Computed values

compound; symmetry; case; functional; remark; result
α-cristobalite SiO₂(101) surface with 4.9 single silanol groups per nm²; -; "gain peak (mostly the O-H stretch of weakly hydrogen-bonded OH bonded to Si; the highest in wavenumber of 3 such) in the infrared difference spectrum (after less before, reacting groups only, field normal to the surface, 20 cm-1 line width) of the step O-H* + HfCp2Cl2 → O-Hf(C5H5)2Cl* + HCl, supercell cross-section 1.6 nm²"; r²SCAN+rVV10; "such values missed their lab check in r2SCAN+rVV10; the product may have lower forms"; harmonic vibrational wavenumber ν̃ 3800 1/cm
hydrolysis of the Ge-Ge bond in Ge(OH)₂F-GeH₃ (a cluster model of germanium) in aqueous solution; -; neat H₂O, associative path, 3 added explicit H₂O; ωB97M-V/C-PCM//B3LYP-D4; "this method missed its lab check; ωB97M-V's barriers for Ge and SiGe are far above those from measured etch rates"; "Gibbs free energy barrier at 25 °C (largest rise from the reactants or any preceding minimum) 164.0 kJ mol⁻¹; common logarithm of the transition-state theory (TST) rate per bond per second in pure water at 25 °C -15.9"
ferroelectric t-PbZr₀.₅Ti₀.₅O₃(001) (space group P4mm) between O-terminated IrO₂(101) electrodes in short circuit; -; 11 cation planes thick, ending in (Zr,Ti)O2, ordered alloy, rutile IrO2 strained to fit the film, abrupt single-domain model; PBEsol with a finer k-mesh on r²SCAN+rVV10 geometries; "the same calculation in HSE06 missed its lab check; the electrode is strained by up to 5.9%; an electrode reconstructed"; "EC − EF at the interface that the polarisation points away from 1.61 eV; Schottky barrier for electrons ΦBn (P toward the contact) 0.57 eV; hole barrier Φh at the interface with negative bound polarization charge 0.78 eV; hole barrier Φh at the interface with positive bound polarization charge 1.83 eV"
Ni₃Al; Pm3̄m; helium trapped by the nickel vacancy, helium with 4 Al and 8 Ni in its coordination shell; r²SCAN; "run without spin, though r2SCAN would give the crystal moments; rough, from a coarse k-mesh"; defect relaxation volume 2.0 Å^3
Os; P6₃/mmc; Y solute; RPBE on r²SCAN geometries; the same calculation in r2SCAN missed its lab check on differences between solutes; equilibrium vacancy-mechanism diffusion activation energy Q, measured from its lowest-energy site 5.04 eV
gaseous Lu(OH); -; name: hydroxolutetium; G0W0@ωB97X-D3(BJ)//ωB97X-D3(BJ); not checked against measurements; "binding energy of occupied level 1, counted from the highest, with levels of like energy grouped 6.5 eV; binding energy of occupied level 2, counted from the highest, with levels of like energy grouped 11.7 eV; binding energy of occupied level 3, counted from the highest, with levels of like energy grouped 15.9 eV; binding energy of occupied level 4, counted from the highest, with levels of like energy grouped 16.8 eV; binding energy of occupied level 5, counted from the highest, with levels of like energy grouped 17.0 eV; binding energy of occupied level 6, counted from the highest, with levels of like energy grouped 29.5 eV"
Hf₀.₇₅Zr₀.₂₅O₂ (polar orthorhombic Pca2₁) doped with La on 6.25% of the cation sublattice and charge-balanced by vacancies on 1.56% of O sites; -; cell relaxed to zero stress, single Hf₂₃Zr₇La₂O₆₃ SQS, all units switched together via the tetragonal structure; r²SCAN+rVV10; "this method missed its lab check; the tetragonal structure is distorted; real films switch at far lower fields"; "Ec (intrinsic, max. path slope, forward) 17.8 MV/cm; intrinsic switching field from the maximum slope of the energy path, backward 8.7 MV/cm"
elementary step Ni(CO)₄* ⟶ Ni(CO)₃* + CO* on NiSi₂(111) (Si termination) precovered with 5.2 CH₃/nm²; -; cell cross-section 1.15 nm^2; rev-vdW-DF2; this method missed its lab check on clean surfaces' barriers; activation energy (Ea) relative to the adsorbed reactant state 0.55 eV
fluorinated (001)-oriented m-HfO₂ slab with 7.6 bridge-bonded F atoms per nm²; -; "N atom (bonded to 2 H and C, and to Hf of the surface; donating an H bond to O) of intact adsorbed aniline, adsorbate coverage of 0.95 per nm²"; PBEsol ΔSCF on r²SCAN+rVV10 geometries; "not checked against measurements; one of several forms of this termination; the surface is metastable, as it has a lower form"; N 1s BE shift (ref. N bonded to 2 H and C in PhNH2 gas) 0.56 eV
Co substituting for Al at the coincidence interface of RuAl(110) with Si-terminated 3C-SiC(111); -; one solute atom per 1.64 nm², matched at 13:20 surface cells, rotated by 16.1°, SiC strained by 0.8% and -1.3%; r²SCAN; "this method missed its lab check; an idealized interface, with no sites tried inside the SiC; includes a transfer of charge that parted faces wouldn't have"; "change in ideal work of separation per segregant atom, Rice-Wang thermodynamic model, segregant on the SiC fracture surface (negative if embrittling) 2.29 eV; W_sep(segregated) − W_sep(clean) per unit area, solute on the SiC fracture surface 0.22 J/m^2"
C; Fd-3m; Hf on C's site, in its lowest form at each charge; HSE06; -; "(0/−) CTL above the VBM 5.02 eV; pressure coefficient of the (0/-1) transition level relative to the valence band maximum 4 meV/GPa; linear pressure coefficient of E_CBM − ε(0/-1) 1 meV/GPa"
Ru(0001), with a quarter layer of O in hcp hollows (2×2); -; Hf atom (bonded to 4 O, and to O of the surface) of intact adsorbed Hf(OtBu)4, coverage 0.57 per nm²; RPBE ΔSCF on r²SCAN+rVV10 geometries; "not checked against measurements; a bond of the surface opens; less sure for a transition metal in a compound"; core-level Hf 4f7/2 binding-energy shift (relative to Hf bonded to 4 O in gaseous Hf(OtBu)4, after adding the adsorbate-free surface's work function) -0.12 eV
pristine (100) facet of Cu; -; ordered monolayer of the phosphonic acid C6H6F9O3P (R-PO(OH)2 → RPO3H* + ½ H2, R = 1H,1H,2H,2H-perfluorohexyl), packing density 2.63 molecules/nm², 1 per supercell; rev-vdW-DF2; "this kind of calculation missed its lab check; such changes were mostly too negative"; ΔWF upon coating -0.67 eV
one O atom on suspended 1H-WSe₂ monolayer with a closest-spaced top–bottom pair of Se vacancies; -; -; rev-vdW-DF2 on r²SCAN+rVV10 geometries; "r2SCAN+rVV10 missed the one such barrier measured; bonds of the sheet break open; partly strain, at r2SCAN+rVV10's lattice constant"; "transition-state energy ETS for penetration (isolated-atom reference) -5.51 eV; energy relative to ½ O₂ at the transition state for passing through -2.45 eV; ΔETS (permeation, pristine-sheet adatom reference) -2.79 eV"
adsorbate-free AlSb(110); -; "reaction GaCl3(g) → GaCl2* + Cl* (dissociative adsorption; GaCl2 goes to the Sb atom and Cl to the Al atom) at two bonded surface atoms (bare Al and bare Sb), periodic surface cell, 1.61 nm²"; r²SCAN+rVV10; the saddle may be that of another motion; "zero-point vibrational energy (ZPVE) correction to the barrier height, measured from the adsorbed state -0.01 eV; zero-point correction to ETS, with the separated reactants as the zero of energy 0.02 eV"
bare C54-phase TiSi₂(001); -; "surface Ti atom (bonded to 8 Si, and to Cl and W of the adsorbate; level with the adsorbate-free surface's top heavy atom; one of 2 alike) beside intact adsorbed WCl5, adsorbate coverage of 0.64 per nm²"; r²SCAN ΔSCF on r²SCAN+rVV10 geometries; "its lab check passed, but had no case like this; the thin slab distorts; the surface is metastable, as it has a lower form; at best metastable, as a reacted form is lower"; "XPS chemical shift of Ti 2p3/2 from the substrate component 0.41 eV; Ti 2p3/2 CLS in the initial-state approximation, relative to the substrate peak 0.92 eV; relaxation contribution to the Ti 2p3/2 chemical shift with respect to the substrate peak -0.51 eV"
α-Al₂O₃; -; C_Al-Y_Al complex, charge +2, spin 1/2, about C1 symmetry, nucleus: C with 3 O at 1.29 to 1.30 Å, part of the defect, 2.99 Å from the atom with the most spin; HSE06; -; "isotropic HFCC for ¹³C -0.04 MHz; dipolar ¹³C hyperfine coupling constant T (A∥ = a_iso + 2T) 0.61 MHz; atomic spin population (Voronoi partitioning) 0.000 electrons"
4H-SiC; P6₃mc; B incorporated on the Si sublattice adjacent to vanadium incorporated on the Si sublattice, 4H polytype, charge -1, spin 1/2, on the hexagonal site of Si and the quasi-cubic site of Si, about C1 symmetry, nucleus: V with 4 C at 1.95 to 2.02 Å, part of the defect and with the most spin; PBEsol on HSE06 geometries; "not checked against measurements; the sign means little, as η is near 1"; quadrupole coupling constant e²qQ/h for ⁵¹V -5.04 MHz
vacuum-separated Hf₀.₅Zr₀.₅O₂ (100) slab containing 8 cation planes and constructed from the tetragonal structure (space group P42/nmc); -; orientation given in the axes of a 3.6 × 3.6 × 5.2 Å cell, Hf planes alternating with Zr planes, 3 H₂O per surface, in-plane cell area 37 Å²; PBEsol on r²SCAN+rVV10 geometries; "the same calculation in r2SCAN+rVV10 missed its lab check; the bare film is only metastable; it may have no barrier to the lower form; only metastable"; adsorption energy per H₂O relative to the bare film (negative if favorable) -1.431 eV
amorphous In-Ga-Zn oxide (In:Ga:Zn = 4:1:1); -; "O atom (bonded to 3 In and 1 Zn; 3.34 Å from the defect) at an O vacancy (charge +2; the missing O was bonded to 4 In; nearest metals In at 2.0 Å, In at 2.3 Å, In at 2.5 Å, In at 2.6 Å and In at 3.1 Å)"; LAK on r²SCAN geometries; "such values missed their lab check; a learned potential made the glass; includes a lasting rearrangement of the glass"; ¹⁷O C_Q 1.02 MHz
fluorinated rutile SnO2(110), with 9.3 F per nm²; -; reaction Sn(SCH3)2* + 2 F* → Sn vacancy + SnF2(SCH3)2(g) at a top Sn atom (originally bonded to 5 O and 1 F), 1.29 nm² cell; rev-vdW-DF2//r²SCAN+rVV10; "not checked against measurements; a state may be metastable; sensitive to the slab's thickness"; etch product desorption energy 2.75 eV
Ge(100)-2×1 with the dangling bond of every dimer atom saturated by one H; -; etch step (*Ge)2(*GeH)GeH + F2(g) → (*Ge)(*GeH)GeHF + *GeF (F2 breaking the Ge-Ge back bond), supercell cross-section 1.28 nm²; r²SCAN+rVV10; not checked against measurements; reaction energy from separated reactants to product -5.54 eV
bare CoSi2(111), ending in a Si-Co-Si trilayer; -; ordered monolayer of the thiol C4H10S (R-SH → RS* + ½ H2, R = butyl), 5.47 molecules per nm², 2 per cell; optB88-vdW on rev-vdW-DF2 geometries; "not checked against measurements; noisy by about 0.05 eV"; work function of the bare surface 5.31 eV
TiO2; I41/amd; cleavage on the (101) plane, anatase structure, cut between atomic planes 1.18 Å apart, with O outermost on both sides; PBEsol on rescaled r²SCAN geometries; "not checked against measurements; may depend on the slab's thickness"; Griffith work of fracture after relaxation in a 1×1 in-plane cell (both fracture surfaces together) 1.223 J/m^2
Si-O scission of Si(CF₃)(OH)₂-OSiH₃ by H2O in pure water, modelling a low-k film or a silane-derived monolayer; -; neat H₂O, associative path, 3 added explicit H₂O; ωB97M-V/SMD//B3LYP-D4; this method missed its lab check; "electronic energy of the third intermediate (an adduct) with respect to the isolated reactants -22.0 kJ mol⁻¹; relative electronic energy of TS4 (Si–O bond breaking, separated reactants set to zero) -17.9 kJ mol⁻¹; ΔEel(separated reactants → product complex) -33.9 kJ mol⁻¹"
OH- and H-passivated Si(100)-2×1 (one of each per dimer, OH lining one side of the row and H the other); -; "surface Si atom (bonded to O and 2 Si, and to Cl of the adsorbate; 1.5 Å below the adsorbate-free surface's top heavy atom) beside reacted SnCl4 (split into Cl3Sn (on Si) and Cl (on Si)), adsorbate coverage of 0.85 per nm²"; HSE06 ΔSCF on r²SCAN+rVV10 geometries; "its lab check passed, but had no case like this; the surface is metastable, as it has a lower form; other products may be lower"; "Si 2p3/2 binding energy (referenced to the vacuum level of the adsorbate-free surface, calibrated to one measured line) 105.46 eV; XPS chemical shift of Si 2p3/2 from the substrate component 1.78 eV"
atomic Mo adsorbed on Si-terminated Mo₃Si(110) precovered with 5.9 Si per nm²; -; cell cross-section 1.35 nm^2; RPBE//rev-vdW-DF2; "the same calculation in rev-vdW-DF2 missed its lab check on clean surfaces; the surface itself rearranges"; "formation energy, Mo(s) reference 0.63 eV; change in E_ads with respect to the pristine surface (positive = less strongly bound) -0.46 eV"
saddle-point configuration for an inward C hop at the Mo(111) surface; -; carbon coverage 1.9 nm⁻², connecting the most favorable sites on the surface and at most 2.15 Å beneath it; rev-vdW-DF2; -; "height of C relative to the top atomic plane of the clean surface -1.88 Å; shortest C–Mo distance 2.00 Å; C Bader charge -1.23 e"
Ti(0001) with a terrace Br density of 3.4 per nm²; -; etch step *TiBr2 + *Br → TiBr3(g) (the Ti is an adatom, and takes Br from the terrace), 1.19 nm^2 surface supercell; transition-state theory on RPBE//r²SCAN+rVV10; "not checked against measurements; a higher saddle may lie on the way; its electronic state is in doubt; r2SCAN+rVV10's magnetism here may be an artefact; the products lie above the transition state"; "log10 of the barrier-crossing rate constant in s⁻¹ at 25 °C 10.9; log10 of the barrier-crossing rate constant in s⁻¹ at 250 °C 11.7; log10 of the barrier-crossing rate constant in s⁻¹ at 600 °C 12.1"
NbSi2; P6222; Ca migration by the vacancy mechanism, on Si's site, paired with a vacancy of Si; RPBE on r²SCAN geometries; the same calculation in r2SCAN missed its lab check; diffusion activation energy at constant vacancy concentration 0.44 eV
SiH2CH3 adsorbed on Co/Si-terminated CoSi(100) precovered with 0.6 iPr-dad per nm²; -; 1.56 nm² cell, iPr-dad: 1,4-diisopropyl-1,4-diazabutadiene; optB88-vdW//rev-vdW-DF2; "the same calculation in rev-vdW-DF2 missed its lab check on clean surfaces; the clean surface's cell may differ in width"; change in E_ads with respect to the pristine surface (positive = less strongly bound) -0.17 eV
CdTe; F4̄3m; under equibiaxial tensile strain in the (110) plane, relaxed along the normal; RPBE; -; "in-plane Cauchy stress (σ1 + σ2)/2 under 0.8% biaxial strain 0.44 GPa; in-plane Cauchy stress (σ1 + σ2)/2 under 2% biaxial strain 1.06 GPa; in-plane Cauchy stress (σ1 + σ2)/2 under 4% biaxial strain 2.03 GPa; in-plane Cauchy stress (σ1 + σ2)/2 under 6% biaxial strain 2.87 GPa; in-plane Cauchy stress (σ1 + σ2)/2 under 8% biaxial strain 3.55 GPa; in-plane Cauchy stress (σ1 + σ2)/2 under 10% biaxial strain 4.05 GPa"